Computed values

## rhombohedral FeAuNi2 (#166)
SevenNet-0 (machine-learned potential) results
formation enthalpy: 0.17 eV per atom

## triclinic Na2Li3Fe5O10 (#2)
PBE+U results
formation enthalpy: -1.88 eV per atom

## CrFeB8 (P2/m)
DFT-PBEsol results
formation enthalpy: -0.29 eV per atom

## As4SSe5, sheet
DFT-PBE results
remark: doubtful: it includes the strain energy of another functional's geometry
formation enthalpy: -0.11 eV per atom

## monoclinic Sn4S5Se3 (#8), Cm ordering, 33% unlike pairs
MACE-MPA-0 (machine-learned potential) results
remark: doubtful: it includes the strain energy of another functional's geometry
formation enthalpy: -0.35 eV per atom

## trigonal Cu3SSe2 (#156)
AM05 results
remark: doubtful: it includes the strain energy of another functional's geometry
formation enthalpy: -0.10 eV per atom

## Co2AgCu (P2/m)
DFT-PBEsol results
formation enthalpy: 0.34 eV per atom

## tetragonal Fe3Co2Ni (#123)
PET-OMat-S (machine-learned potential) results
formation enthalpy: -0.01 eV per atom

## Pb2SnGeF8 (P4mm)
r²SCAN+rVV10 results
formation enthalpy: -2.47 eV per atom

## monoclinic HfO2 (P21/c)
PW91 results
remark: doubtful: it includes the strain energy of another functional's geometry
formation enthalpy: -3.50 eV per atom
observed: formation enthalpy -1113 kJ/mol (monoclinic, 298 K)

## InGa5N6 (Cm)
DFT-PBEsol results
formation enthalpy: -0.49 eV per atom

## 6H-SiC (P63mc), started as P63mc (form 1)
PET-MAD-S 1.6 (machine-learned potential) results
formation enthalpy: -0.34 eV per atom
observed: formation enthalpy -65.2 kJ/mol (6H, 298 K)

## orthorhombic Cd5SSe4 (#71)
DFT-PBEsol results
formation enthalpy: -0.48 eV per atom

## monoclinic PtSSe (#5)
DFT-r2SCAN results
remark: doubtful: it includes the strain energy of another functional's geometry
formation enthalpy: -0.43 eV per atom

## sulvanite Cu3NbS4 (P-43m)
DFT (LDA) results
formation enthalpy: -0.70 eV per atom

## Sn4S3SeTe4 (P3m1)
DFT (LDA) results
formation enthalpy: -0.22 eV per atom